With HSE06 hybrid DFT, we obtain for monoclinic MgGa2SnN4 (Pc, No. 7) a calculated band gap of 2.5 eV.
With QSGW, we obtain for monoclinic calcium metasilicate (P2_1/c, No. 14) a least direct gap by QSGW of 9.49 eV.
Calculations on orthorhombic Fe3NiP2 (Amm2, No. 38) with r2SCAN meta-GGA yield a volume of 11 Å³/atom.
Calculations on InSe (P-3m1) with r²SCAN+rVV10 yield a volume of 29 Å³/atom.
Calculations on monoclinic Sb4Se3S3 (P2_1/m, No. 11) with r²SCAN+rVV10 yield a net moment of 0.0 μB/atom.
Calculations on monoclinic MnGe23O48 (C2, No. 5) with r²SCANh yield an energy of formation of -1.8 eV/atom.
With r2SCAN meta-GGA, we obtain for orthorhombic ZnPdP2O7 (Imma, No. 74) an energy of formation of -1.9 eV/atom.
With r2SCAN meta-GGA, we obtain for hexagonal Ta4Fe3 (P6/mmm, No. 191) a bulk modulus of 199 GPa.
Calculations on monoclinic hexaindium heptasulfide(10-2) (P2_1/m, No. 11) with r2SCAN meta-GGA (remark: on (10−2), C next to In, H to In and S) yield a barrier to splitting adsorbed CH4 in r2SCAN of 1.94 eV, a barrier to splitting gaseous CH4 in r2SCAN of 1.854 eV and a transition-state energy for splitting CH4 in r2SCAN of 1.85 eV.
With r²SCAN+rVV10, we obtain for rhombohedral AgCSeO3F3 (R-3, No. 148) a density of 3.69 g/cm³, an energy above competing phases of 372 meV/atom and a cohesive energy of 3.76 eV/atom.
Calculations on ZrAsTe (Immm) with HSE06 hybrid DFT yield an energy of formation of -1.0 eV/atom.
With r²SCAN+rVV10, we obtain for tetragonal Ag2CuPTe4(211) (I-4, No. 82) a surface energy of 0.4 J/m2.
With HSE06 hybrid DFT, we obtain for orthorhombic Mg2CdZn2Se5 (Imm2, No. 44) a calculated band gap of 2.4 eV.
Calculations on Al2SnO5 (C2/c) with HSE06 hybrid DFT yield a calculated band gap of 5.2 eV.
With r2SCAN meta-GGA, we obtain for hexagonal Gd3Mg3In2Pb(11-21) (P-62m, No. 189) (remark: on the MgPb side of (11−21), next to Gd and Mg) an energy of H2O's fragments side by side in r2SCAN of -2.95 eV.
Calculations on orthorhombic Cu2GaTe3(112) (Imm2, No. 44) with r2SCAN meta-GGA yield a surface energy of 0.4 J/m2.
Calculations on orthorhombic NbMoSe4 (Pmmn, No. 59) with r²SCAN+rVV10 yield a barrier to sliding of 1.80 meV/Å² and a barrier to sliding, at the harder gap if there are two of 1.80 meV/Å².
With r2SCAN meta-GGA, we obtain for trigonal Ba6Pd2Ag (P-31m, No. 162) a net moment of 0.0 μB/atom.
Calculations on a Sb atom occupying a Ge lattice site in orthorhombic germanium diselenide (Fdd2, No. 43) with r²SCAN+rVV10, against HSE06's band edges yield a defect's donor level, below the conduction-band bottom of 1.56 eV, a defect's acceptor level, above the valence-band top of 1.35 eV and a defect's deepest level, from the nearer band edge of 1.13 eV.
Calculations on hexagonal La3Pt5(10-10) (P-62m, No. 189) with r2SCAN meta-GGA yield a surface energy of 1.2 J/m2.
With r2SCAN meta-GGA, we obtain for orthorhombic Hf2Al3 (Fdd2, No. 43) a bulk modulus of 122 GPa.
Calculations on the (110) surface of LaCu3O4 (Pm-3n) with r2SCAN meta-GGA yield a work function of 5.2 eV.
With r2SCAN meta-GGA, we obtain for rhombohedral Ta5Ga2C3 (R-3m, No. 166) an elongation of the equilibrium shape of 1.25, a flatness of the equilibrium shape of 1, a share of the equilibrium shape on its main form of face of 47.8 %, a mean surface energy of the equilibrium shape of 2.30 J/m², a formation energy of a 5 nm particle of -0.360 eV per atom and a sphericity of the equilibrium shape of 0.92.
Calculations on monoclinic ScSbS3 (P2_1/m, No. 11) with an optimally tuned hybrid (PBE-based, with a spin-orbit correction) yield a calculated excess of the least direct gap over the band gap, by the optimally tuned hybrid of 0.37 eV.
Calculations on Cu3SbS4 (Pmn21) with HSE06+D3 yield a calculated least direct gap of 0.89 eV, a calculated band gap with spin-orbit coupling of 0.89 eV, a density of 4.87 g/cm³ and an energy above competing phases of 5 meV/atom. Experimentally, Cu3SbS4 (famatinite, I-42m) has a band gap of 0.74 eV (298 K) and a density of 4.66 g/cm³.
Calculations on interstitial Zn in monoclinic Ti5VC4 (C2/m, No. 12) with r2SCAN meta-GGA yield a voltage for one added Zn atom of -1.39 V, a volume that one added Zn atom takes up of 16.7 Å³ and a change of the cell's net moment with one Zn atom added of 0.00 μB.
With r2SCAN meta-GGA, we obtain for monoclinic Ca3Be2Si4 (C2/m, No. 12) a mean energy of a set of vacancies of 1.71 eV.
Calculations on rhombohedral Sb8S3 (R-3m, No. 166) with r²SCAN+D4 yield a volume of 28 Å³/atom.
Calculations on triclinic Cu2InAlSeS3 (P1, No. 1) with HSE06 hybrid DFT yield a calculated least direct gap of 1.93 eV, a density of 4.42 g/cm³ and an energy above competing phases of 24 meV/atom.
With r²SCAN+rVV10, we obtain for anti-Th3P4-type Nd4Sb3 an energy of formation of -1.3 eV/atom.
Calculations on WAlSi (P3212) with r2SCAN meta-GGA yield a net moment of 0.0 μB/atom.
Calculations on the (10-10) surface of Sr2Mg12Pt7 (P-6) with r2SCAN meta-GGA yield a surface energy of 1.0 J/m2.